Calculated properties

Compound	System	Theory	Remark	Net spin moment of the cell [μB]
δ-AuSn	Re substituting for Sn, 1 in 16	HSE	doubtful	4.639